Simulation summary

| formula | space group | system | method | remark | result |
|---|---|---|---|---|---|
| gallium(II) selenide (GaSe) | - | freestanding sheet | PBE | - | unit-cell edge length a 3.822 Å; lattice parameter b 6.612 Å; mean distance to the closest neighbouring atom 2.488 Å; vertical distance between the top and bottom atoms 4.837 Å; mean Se–neighbor distance (3 nearest neighbors) 2.501 Å |
| Mg3ZnO4 | I4/mmm | - | LDA | doubtful: it includes the strain energy of another functional's geometry | formation energy -2.80 eV atom⁻¹ |